First-principles data

Calculations on a (110) slab of ordered RuGe$_{0.5}$Si$_{0.5}$ (Fm$\bar{3}$m) (film 8.4 angstroms in thickness) with HSE06 yield a work function of 4.85 eV.